Computed values

Q: What does GGA-PBEsol give for a neutral La-on-Pd antisite in La2PdAs2 (P63/mmc) (30-atom cell)?
A: The density of states within about 0.4 eV of the Fermi energy is 0.352 states/eV per atom.

Q: What does GGA-PBEsol give for La4Zn4SiGe3 (C2)?
A: The heat of formation is -0.67 eV/atom.

Task: estimate the BEEF-vdW result for AgMoCl$_6$ (R$\bar{3}$).
Answer: density of states within about 0.4 eV of the Fermi energy 0.467 states/eV per atom, DOS spin polarization near E$_F$ 88.65 % and max. atomic spin moment m$_s$ 0.931 μB

Q: What does PBEsol+DMFT give for Mn substituting for V (next to 3 C and 3 N) in Zr4V2C3N3 (P3m1) (1 in 6)?
A: The maximum dynamically screened moment of a d shell in the paramagnetic state is 1.043 μB and the largest instantaneous d-electron local moment is 2.183 μB.

Q: What does r²SCAN give for P substituting for Se (next to 2 Ta and 1 W) in TaWS3Se (P1) (1 in 4) (remark: doubtful: it includes the strain energy of another functional's geometry)?
A: The substitution energy is 1.56 eV.

Q: What does PBEsol+D3(BJ) give for phosphorus at the selenium position in Zn$_5$MgS$_5$Se (P3m1) (1 in 4) (remark: doubtful: the moment doesn't fit the electron count, so bands are partly filled on this k-mesh)?
A: The total spin moment m$_s$ of the cell is 0.555 μB and the max. atomic spin moment m$_s$ is 0.217 μB.

Task: estimate the optB88-vdW result for antimony at the mercury position (site 2 of 2) in HgCuSeBr (Pmma) (1 in 8) (remark: doubtful: the moment doesn't fit the electron count, so bands are partly filled on this k-mesh).
Answer: total spin moment m$_s$ of the cell 0.545 μB and max. atomic spin moment m$_s$ 0.075 μB

Task: estimate the r²SCAN result for the Pd$_7$LaAs$_2$ (100) surface (I4/mmm) (6.2 Å film).
Answer: mean NN distance 2.558 Å, slab thickness d between the centres of the outermost atoms 4.406 Å and closest atom–atom distance 2.441 Å

Task: estimate the HSE result for hafnium at the copper position in 3R-CuYO$_2$ (1 in 7).
Answer: length of lattice vector a 3.522 Å, unit-cell parameter c 17.22 Å, average distance from the dopant site to its 2 nearest neighbors 1.974 Å and relative change in volume per atom 0.716 %

Task: estimate the GGA-PBEsol result for scandium at the tantalum position (next to 7 Mo and 1 W) in Mo$_5$WTa$_6$ (Immm) (16.7% Sc).
Answer: density of states within about 0.4 eV of the Fermi energy 0.964 states/eV per atom

Task: estimate the HISS result for a film, in (110) orientation, of V$_2$Sr$_2$O$_7$ (about 12 Å thick (on the ordered crystal's own axes), with Se for the outermost O).
Answer: computed bandgap 3.57 eV

Task: estimate the HSE result for the ZnHgMgS$_3$ (010) surface (Imm2) (8.0 Å film).
Answer: electron affinity χ 3.84 eV

Task: estimate the SOGGA result for a free-standing 2D crystal of PtTiSe$_4$ (C2/m) (3 layers).
Answer: IP 5.25 eV

Q: What does rigid-ion Morse (force field) give for TiZr$_2$Al$_4$O$_{12}$ (R$\bar{3}$)?
A: The Debye characteristic temperature from elastic data is 795.1 K.

Q: What does r²SCAN+D3(BJ)-ATM give for the ZnV$_4$C$_2$S (11$\bar{2}$0) surface (P$\bar{6}$m2) (4.5 Å film)?
A: The vacuum work function is 4.40 eV.

Task: estimate the r²SCAN result for Zr6ZnBiSb (P-6).
Answer: mean atomic volume 22.4 Å^3/atom

Q: What does r²SCAN+D3(BJ)-ATM give for a neutral titanium vacancy defect (site 1 of 2) in Ti$_2$ZrGeO$_8$ (Cmm2) (48-atom cell, from the pure elements) (remark: doubtful: it includes the strain energy of another functional's geometry)?
A: The formation energy is 16.16 eV.

Task: estimate the TM result for Pd$_2$CoFe$_2$Ni$_2$ (Pm) (remark: doubtful: it includes the strain energy of another functional's geometry).
Answer: heat of formation 0.07 eV/atom

Task: estimate the rMS-RPBEl result for a neutral nickel vacancy defect in Ni$_4$PtHf (F$\bar{4}$3m) (24-atom cell).
Answer: density of states within about 0.4 eV of the Fermi energy 1.050 states/eV per atom

Task: estimate the GFN1-xTB (tight binding) result for phosphorus at the germanium position (site 6 of 9) in Ge$_9$Si$_7$ (R3m) (1 in 27).
Answer: computed gap between the highest occupied and lowest unoccupied levels 0.000 eV

Q: What does DFT-LDA give for the IrRuSrSi$_2$ (100) surface (I$\bar{4}$m2) (6.2 Å film)?
A: The density of states within about 0.2 eV of the Fermi energy is 0.648 states/eV per atom.

Task: estimate the r²SCAN result for ZnAg4 (Immm) (remark: doubtful: the k-mesh, or the interpolation on it, may be too coarse).
Answer: length of lattice vector a 2.883 Å, lattice parameter b 3.991 Å and unit-cell parameter c 14.47 Å

Q: What does MVS give for the PtTa (001) surface (Pmma) (14.9 Å film)?
A: The density of states within about 0.2 eV of the Fermi energy is 0.769 states/eV per atom.

Q: What does GGA-PBEsol give for Bi substituting for Sn in MgSc6SnN8 (P-42m) (1 in 4)?
A: The total spin moment m$_s$ of the cell is 0.995 μB and the max. atomic spin moment m$_s$ is 0.144 μB.